Computed values

Ni6Si2B (P-62m) | PBEsol | G 85 GPa | tensile modulus 228 GPa
NiGaGe (nickel gallium germanide) (F-43m, no. 216) | r²SCAN | G 43 GPa | tensile modulus 116 GPa
BeGeB2P4 (I-4, no. 82) | r²SCAN | G 107 GPa | tensile modulus 250 GPa
Sr2CuSi (R3m) | r2SCAN+rVV10 | G 13 GPa | tensile modulus 33 GPa
Be2TeSe (P-4m2) | r²SCAN | G 49 GPa | tensile modulus 118 GPa
Ba2ScGaO5 (barium scandium gallium oxide) (Imma, no. 74) | r²SCAN | G 63 GPa | tensile modulus 159 GPa
BeTi2O3 (beryllium titanium oxide) (P-62m, no. 189) | r2SCAN+U | G 106 GPa | tensile modulus 264 GPa
HfZr3O8 (hafnium zirconium oxide) (P1, no. 1) | r²SCAN | G 109 GPa | tensile modulus 280 GPa
PaGeTe (P4/nmm, no. 129) | r2SCAN+D4 | G 41 GPa | tensile modulus 104 GPa
In2BiTe (indium bismuth telluride) (P4/mmm, no. 123) | r²SCAN | G 24 GPa | tensile modulus 61 GPa
Li2PdH3 (lithium palladium hydride) (Cmcm, no. 63) | r²SCAN | G 40 GPa | tensile modulus 99 GPa
Cu3Ge2Sb (P6_3/mmc, no. 194) | r²SCAN | G 31 GPa | tensile modulus 83 GPa
Nb3BiSbTe5 (Fmm2, no. 42) | r2SCAN+rVV10 | G 69 GPa | tensile modulus 168 GPa
NaCl-type MnN | r²SCAN | G 130 GPa | tensile modulus 322 GPa
Rb3Cu5Se5 (rubidium copper selenide) (Imm2, no. 44) | r2SCAN+rVV10 | G 13 GPa | tensile modulus 34 GPa
Ru-Rh-In compound RuRh3In4 (R3, no. 146) | r2SCAN+rVV10 | G 49 GPa | tensile modulus 135 GPa
Cs2AgVSe4 (cesium silver vanadium selenide) (Fddd, no. 70) | r2SCAN+rVV10 | G 6 GPa | tensile modulus 15 GPa
Ca2ZrSnN4 (calcium zirconium tin nitride) (R-3m, no. 166) | r2SCAN+rVV10 | G 120 GPa | tensile modulus 292 GPa
Al3CrO6 (aluminum chromium oxide) (R3, no. 146) | r²SCAN | G 152 GPa | tensile modulus 379 GPa
Sr6Ni5O15 (strontium nickel oxide) (P321, no. 150) | r2SCAN+U | G 54 GPa | tensile modulus 141 GPa
Fe2TiO5 (Cc) | r2SCAN+U | G 88 GPa | tensile modulus 230 GPa
YTaRu4SnGe (P4/mmm) | r²SCAN | G 104 GPa | tensile modulus 266 GPa
Al35Si2Sb35 (P31m, no. 157) | r2SCAN+rVV10 | G 30 GPa | tensile modulus 76 GPa
Al3MgSiP5 (C222_1, no. 20) | r2SCAN+rVV10 | G 46 GPa | tensile modulus 117 GPa
Ti2ReB2 (titanium rhenium boride) (P4/mbm, no. 127) | r²SCAN | G 203 GPa | tensile modulus 484 GPa
CuTh2CaAs3Te (C2, no. 5) | r²SCAN | G 33 GPa | tensile modulus 85 GPa
NaTaSe2 (P63/mmc) | r2SCAN+rVV10 | G 49 GPa | tensile modulus 121 GPa
Ni3K2TeO8 (P2_1/c, no. 14) | r2SCAN+U | G 36 GPa | tensile modulus 94 GPa
Ta4PdCs6Cl4F24 (P-1, no. 2) | r2SCAN+rVV10 | G 7 GPa | tensile modulus 19 GPa
K2LiCoH6 (potassium lithium cobalt hydride) (Pnnm, no. 58) | r2SCAN+rVV10 | G 16 GPa | tensile modulus 39 GPa
In4Al15BAs20 (P1) | r2SCAN+rVV10 | G 42 GPa | tensile modulus 105 GPa
Pt-Ga-Al compound Pt2Ga2Al (P-3m1, no. 164) | r²SCAN | G 60 GPa | tensile modulus 160 GPa